DFT results

crystal, space group, functional, result
CdGa2SiAs4, #121, HSE, theoretical minimum direct band gap 1.25 eV
Zn2SeS, #115, r²SCAN, theoretical minimum direct band gap 2.17 eV
BiInSnGeTe6, P-3, HSE, theoretical minimum direct band gap 1.27 eV
TiGeO4, #13, HSE, theoretical minimum direct band gap 4.32 eV; theoretical SOC-corrected band gap 4.01 eV; density ρ 5.32 g/cm³; energy above the convex hull of competing phases 43 meV/atom
Mg2BN2Br, #187, HSE, theoretical minimum direct band gap 4.16 eV; theoretical SOC-corrected band gap 3.91 eV
Be13SnTe14, #156, HSE, theoretical minimum direct band gap 2.47 eV
ZrO(O2), P21/m, HSE, theoretical minimum direct band gap 5.34 eV
Ag2CdSiTe4, #121, HSE, theoretical minimum direct band gap 1.11 eV
LiAu, #216, HSE, theoretical minimum direct band gap 2.48 eV; density ρ 6.56 g/cm³; energy above the convex hull of competing phases 498 meV/atom
MgTiSb2O8, #65, r²SCAN, theoretical minimum direct band gap 2.39 eV
ZnIn2SnN4, I-4, HSE, theoretical minimum direct band gap 0.83 eV
TlAgBi2SnSe5, R3m, HSE, theoretical minimum direct band gap 0.34 eV